DFT results

HSE06 run on MgCN2 (R-3m) finished: cell volume per atom = 10.9 Å3/atom